Computed values

| crystal | space group | functional | resistivity at 300 K of a square wire 8 nm wide in r2SCAN [μΩ cm] |
|---|---|---|---|
| ZrSb | P63/mmc | DFT (r2SCAN) | 32.0 |